Calculations on SrPS4 (space group P-1) with r²SCAN+rVV10 yield a directionally averaged hole effective mass (harmonic mean) of 0.807 m₀. With AM05, we obtain for MgCd2Zn5O8 (space group Pm) a directionally averaged hole effective mass (harmonic mean) of 0.450 m₀ and a mixing energy relative to Mg$_{3}$Zn$_{5}$O$_{8}$ and Cd$_{3}$Zn$_{5}$O$_{8}$ in the Pm structure of -8.621 meV/atom. With r²SCAN+D3(BJ), we obtain for a two-dimensional (2D) nanosheet of orthorhombic AgC$_{4}$N$_{3}$ (space group Ima2, no. 46) (1 monolayer) a directionally averaged hole effective mass (harmonic mean) of 1.160 m₀. Calculations on orthorhombic Ge$_{4}$SSe$_{3}$ (space group Cmc2$_{1}$, no. 36) with r²SCAN+rVV10 yield a directionally averaged hole effective mass (harmonic mean) of 1.095 m₀.